Computed values

rev-vdW-DF2 gives the reaction CH3CH2I* → C2H5* + I* on Ir(111) precovered with 1.9 (MeCp) per nm² (1.61 nm² cell) (remark: this method missed its lab check on clean surfaces' barriers; any barrier to entering the layer is left out; further bonds break past the saddle) an apparent activation energy relative to the gas-phase reactant of -0.56 eV. RPBE//rev-vdW-DF2 gives the reaction MoO2(acac)2* → MoO2(acac)* + acac* on Mo(110) precovered with 1.1 acac per nm² (1.75 nm² cell, acac: acetylacetonate) (remark: the barrier may be far too high, as the path may not begin at the reactant's lowest pose; the search may have missed a lower arrangement of the layer) an apparent activation energy relative to the gas-phase reactant of -1.92 eV. RPBE//rev-vdW-DF2 gives (CH3)2NNH2* → N(CH3)2* + NH2* on CH3-precovered Ru(0001) (5.9 CH3/nm²) (1.02 nm² surface supercell) (remark: any barrier to entering the layer is left out) an apparent activation energy relative to the gas-phase reactant of 1.08 eV. RPBE//rev-vdW-DF2 predicts that the reaction Rh(EtCp)(cod)* → Rh(cyclo[C(CHCH3)CHCHCHCH])(cod)* + H* on Rh(111) precovered with 10.2 H per nm² (1.57 nm² cell, cod: 1,5-cyclooctadiene) (remark: any barrier to entering the layer is left out) has an apparent activation energy relative to the gas-phase reactant of 1.37 eV.